First-principles data

the gas-phase dissociation CH2FCHF2 → CHF2 + CH2F, parent molecule: 1,1,2-trifluoroethane / PBE0-D3(BJ)//ωB97X-D3(BJ) (remark: not checked against measurements) / bond dissociation energy (BDE) at 0 K 3.81 eV
tantalum metal [Im-3m, cubic], silver interstitial migration / r2SCAN (remark: this method missed its lab check) / highest saddle-point energy relative to the substitutional solute 4.60 eV
SiCl2(ads) → SiCl(ads) + Cl(ads) on the Ni(111) surface / rev-vdW-DF2 (remark: this method missed its lab check) / forward activation barrier from the adsorbed reactant 0.12 eV / apparent activation barrier, referenced to the gas-phase reactant -2.73 eV
amorphous HfO2 film surface carrying 6.7 fluorine atoms per nm², reaction Hf(OCH3)* + F* + Si(CH3)3(OCH3)(g) → Hf(OCH3)2* + SiF(CH3)3(g) at a top Hf atom (originally bonded to 5 F and 1 O), 1.19 nm² slab cell / HSE06-D3(BJ)//r2SCAN+rVV10 (remark: not checked against measurements; one patch of a glass that a learned potential made; the surface is metastable, as it has a lower form) / reaction energy for uptake of the ligand -0.50 eV
gas-phase abstraction reaction of H atoms with InCl3 to give InCl2 and HCl / ωB97X-D3(BJ) / q_In (Hirshfeld, product 1) 0.52 e / distance between the newly bonded H and Cl atoms in the second product 1.28 Å / Mayer bond order of the second product's new hydrogen–chlorine bond 0.99
the gas-phase dissociation GaF3⁺ → GaF2 + F⁺ / ωB97M-V//ωB97X-D3(BJ) (remark: not checked against measurements; unsure, as CCSD(T) disagrees) / 0 K dissociation energy 8.68 eV
gaseous GaFCl, name: chlorofluorogallium / binary-encounter-Bethe (BEB) theory on Hartree-Fock orbitals with an ωB97M-V threshold (remark: not checked against measurements) / electron-impact total ionization cross section (TICS) at 10 eV 0.0128 Å² / electron-impact total ionization cross section (TICS) at 12 eV 0.161 Å² / electron-impact total ionization cross section (TICS) at 15 eV 0.735 Å² / electron-impact total ionization cross section (TICS) at 20 eV 2.15 Å² / electron-impact total ionization cross section (TICS) at 30 eV 4.21 Å² / electron-impact total ionization cross section (TICS) at 50 eV 6.04 Å²
O-adsorbed Cu(100) (θ = 11.8 O/nm², initially adsorbate-free surface), 1.01 nm² slab cell / RPBE//r2SCAN+rVV10 (remark: a rebuilt layer, which a real surface needn't reach; r2SCAN+rVV10 missed its lab check on level shifts) / WF 4.76 eV / work function change relative to the unmodified surface 0.42 eV
dried a-SiO2 surface (strained, exposed Si, 1.4 free OH nm⁻²), band of the Si-O stretch of O bonded to Hf and Si (mixed with the Hf-O stretch of O bonded to Hf and Si; one mode per cell) at the reacting site after the step O-H* + HfCl4 → O-HfCl3* + HCl, 1.5 nm² per periodic cell / rev-vdW-DF2 (remark: such values missed their lab check in r2SCAN+rVV10; one small patch, and a learned potential made the glass; the product may have lower forms) / harmonic vibrational frequency 994 cm⁻¹
β-silicon nitride, interstitial iron atom (Fe_{i}), charge 0, spin 1, about S6 symmetry, nucleus: N with 3 Si at 1.73 Å, 4.44 Å from the atom with the most spin, mean of 6 alike / HSE06 / isotropic hyperfine parameter A_iso of ¹⁴N -0.54 MHz / ¹⁴N dipolar HFCC A_dip (A∥ = A_iso + 2A_dip) 0.06 MHz / quadrupolar coupling constant CQ for nitrogen-14 -2.39 MHz / asymmetry parameter η 0.03 / local spin population from Voronoi analysis -0.001 electrons
the aqueous cleavage of the Ti-O bond of Ti(OH)3-OTi(OH)3 (a cluster model of TiO2) by H2PO4⁻, 3 further explicit waters, etchant at 1 mol/L, a path on which the metal first binds the new group / ωB97M-V/SMD//B3LYP-D4 (remark: this method missed its lab check; the metal has fewer neighbors than in many solids, so may react far more easily than its film; the metal may hold too few waters; ωB97M-V's barriers on metals are below measured ones; forms with a further bridge, which can be much lower, were left out) / Gibbs free energy barrier at 25 °C (largest rise from the reactants or any preceding minimum) 60.3 kJ mol⁻¹ / log10 of the per-bond transition state theory rate in s⁻¹ at 25 °C in 1 M etchant 2.2
breakup of the free Nb(SiH3)Cl4⁻ ion into separated NbCl4 and SiH3⁻ fragments / ωB97M-V//ωB97X-D3(BJ) (remark: not checked against measurements) / 0 K dissociation energy 2.87 eV